Si(100)-(2×1), with one I on each dimer atom, etch step (*Si)2(*SiI)SiI + I2(g) → (*Si)2SiI2 + *SiI2 (I2 breaking the Si-Si dimer bond), 1.18 nm² cell; rev-vdW-DF2//r²SCAN+rVV10 (remark: r2SCAN+rVV10 missed its lab check on barriers; a ligand bridges two atoms, which the equation doesn't show; a lower path may exist; includes the strain of a crowded layer; other bonds change too); reverse barrier 0.57 eV
α-cristobalite SiO2(101) with 4.9 single silanols per nm², reaction O-Zr(NMe2)3* + NH3 → O-Zr(NH2)(NMe2)2* + HNMe2 (co-reactant's ligand exchange; following O-H* + Zr(NMe2)4 → O-Zr(NMe2)3* + HNMe2; the grafted Zr is bonded to one O and one OH of the surface), 1.63 nm² cell; r²SCAN+rVV10 (remark: this method missed its lab check on barriers; a barrierless path may exist; a lower path may exist; other bonds change too); reverse barrier (from the adsorbed products) 2.24 eV